First-principles data

compound	space group	functional	result
chromium selenide bromide	P-3m1, No. 164	r2SCAN+rVV10	incompressibility 32 GPa
InCrMo2O6	R3	r2SCAN+U	density ρ 6.49 g/cm3; energy relative to competing phases 35 meV per atom
CoGeNS2	P21, No. 4	r2SCAN+rVV10	heat of formation -0.27 eV/atom
Ba4Be4Si19 (barium beryllium silicide)	I-43m, No. 217	DFT-r2SCAN	V/N 19.4 Å3/atom